First-principles data

Compound  Case  Functional  Remark  Result
a-SiO2 surface, OH coverage 4.1 nm⁻²  reaction O-H* + O-VO(OiPr)2* → (O)2VO(OiPr)* + iPrOH (later ligand exchange; following O-H* + VO(OiPr)3 → O-VO(OiPr)2* + iPrOH; the grafted V is bonded to one O of the surface), 1.45 nm² cell  HSE06-D3(BJ)//r²SCAN+rVV10  r2SCAN+rVV10 missed its lab check on barriers; one patch of a glass that a learned potential made  Ea 0.86 eV; reverse barrier from the adsorbed products 0.25 eV; overall reaction barrier, maximum energy rise from any state to a subsequent state, including product desorption 1.23 eV
hydrogen-terminated germanium (111) with one Ge-H bond per top-layer atom  etch step (*Ge)3GeH + I(g) → (*Ge)3Ge• + HI(g) (I• taking H), 1.25 nm² cell  r²SCAN+rVV10  this method missed its lab check on barriers; a barrierless path may exist; a lower path may exist; no saddle was found; semilocal DFT tends to lower or remove radicals' barriers  Ea (from the adsorbed state) 0.42 eV
otherwise uncovered (10-10) surface of GaN  reaction GaCl2* + H* → GaCl* + HCl(g) (elimination from an adsorbed fragment; the group's Cl leaves with the other site's H) at two bonded surface atoms (Ga-H and N-GaCl2), 1.32 nm² cell  rev-vdW-DF2//r²SCAN+rVV10  not checked against measurements; the products lie above the transition state; the saddle covers only part of the step; the surface rearranged as it relaxed  Ea 0.68 eV; overall reaction barrier, maximum energy rise from any state to a subsequent state, including product desorption 1.56 eV
otherwise clean Si0.5Ge0.5(001)-2×1, strained to the lattice of Si (−2.0%)  reaction SH* → S* + H* (decomposition of an adsorbed fragment; the group's H moves to a surface Si atom that is two bonds from its site) at the two atoms of one dimer (Si-SH and Si-H), 2.36 nm² cell  RPBE//r²SCAN+rVV10  r2SCAN+rVV10 missed its lab check on barriers; one random arrangement of the alloy; the reference surface relaxed to a lower form  Ea 0.60 eV; reverse activation energy 0.42 eV
Si2N2O (amorphous, surface groups per nm²: 1.7 NH2, 3.4 OH, 3.4 NH)  etch step (*NH)2(*O)SiF + HCl(g) → (*NH)(*O)SiClF + *NH2 (HCl breaking the Si-N back bond), at the Si that starts bonded to F at 1.59, O at 1.64, N at 1.69 and N at 1.71 Å, whose 1.71 Å bond breaks, 1.18 nm² cell  HSE06-D3(BJ)//r²SCAN+rVV10  r2SCAN+rVV10 missed its lab check on barriers; a higher saddle may lie on the way; a proton is already shared or passed in the adsorbed state; its edge-sharing tetrahedra may be unusually reactive; one patch of a glass that a learned potential made; one site of one small amorphous model; the saddle covers only a later part of the step; the surface is metastable, as it has a lower form  Ea (from the adsorbed state) 1.04 eV
amorphous hydrogenated silicon carbide (a-SiC:H) containing 42 at.% hydrogen (Si40C44H60 model)  reaction Si-C + CH3OH → Si-OCH3 + H-C of one molecule with one Si-C bond, at the bond with the lowest transition state found  r²SCAN on r²SCAN+rVV10 geometries  barely checked against measurements; the glass is a bond-switching model; probably about 0.2 eV too low, to judge by coupled cluster on molecules; the attacked bond doesn't fully break  energy barrier relative to the most stable pre-reaction complex at the bond 1.41 eV
(001)-oriented silicon with a chemisorbed hydrogen adlayer (2×1 reconstruction)  reaction CH3(g) + H* → CH4(g) (abstraction by a radical) at a surface Si atom, 2.36 nm² cell  RPBE//r²SCAN+rVV10  r2SCAN+rVV10 missed its lab check on barriers  activation energy Ea measured from the adsorbed state 0.00 eV; transition-state energy relative to the separated reactants 0.07 eV; reverse barrier from the adsorbed products 1.25 eV; effective barrier with desorption included (largest climb from any state to a later one along the reaction path) 0.07 eV
fluorinated wurtzite ZnO (10-10) surface with an F coverage of 11.9 nm⁻²  ligand transfer F* + SiH2Cl2 → Cl* + SiH2FCl, which hands Cl to a top Zn atom (originally bonded to 4 F and 1 O), 1.34 nm² cell  rev-vdW-DF2//r²SCAN+rVV10  r2SCAN+rVV10 missed its lab check on barriers; the surface is metastable, as it has a lower form  Ea from the adsorbed state 0.49 eV; transition-state energy relative to the separated reactants 0.10 eV; reverse barrier from the adsorbed products 1.45 eV; overall activation energy with desorption included, taken as the largest climb from any state to a later one 0.49 eV
otherwise H-covered diamond(111)  reaction H2O(g) → OH* + H* (dissociative adsorption) at two neighbouring top atoms (bare C and bare C), 0.88 nm² cell  rev-vdW-DF2//r²SCAN+rVV10  r2SCAN+rVV10 missed its lab check on barriers; a spin crossing wasn't calculated; a structure isn't fully relaxed; its electronic state is in doubt  Ea from the adsorbed state 0.28 eV; transition-state energy relative to the separated reactants -0.06 eV
bare GaAs(110) slab  etch step (*As)2(*AsH)GaCl → the surface without it + GaCl(g) (GaCl leaving; once the site has reacted with 1 HCl), 1.35 nm² cell  RPBE//r²SCAN+rVV10  not checked against measurements; a spin crossing wasn't calculated; a structure isn't fully relaxed; it's only for a move to another site; the saddle may be that of another motion  Ea 2.13 eV; reverse barrier from the adsorbed products 1.12 eV
bare Ir(111)  reaction RuCp2 → C10H9Ru* + H* (dissociative adsorption), 1.02 nm² cell  RPBE//r²SCAN+rVV10  r2SCAN+rVV10 missed its lab check on barriers; a barrierless path may exist; the saddle may be that of another motion  Ea from the adsorbed state 0.07 eV; transition-state energy relative to the separated reactants 0.51 eV; reverse activation energy 0.04 eV; Ea,overall (largest energy increase from any state to a later one) 0.51 eV
H-covered Ge(001)-2×1  reaction Si2H6(g) + H* → SiH3* + SiH4(g) (exchange with a surface group; the molecule's Si atom gives one of its own H atoms to the leaving group, and takes the surface's) at a surface Sn atom next to Ge, 2.56 nm² cell  ωB97M-V//r²SCAN+rVV10  not checked against measurements  Ea from the adsorbed state 1.92 eV; transition-state energy relative to the separated reactants 1.45 eV; reverse barrier from the adsorbed products 2.20 eV; overall reaction barrier, maximum energy rise from any state to a subsequent state, including product desorption 1.92 eV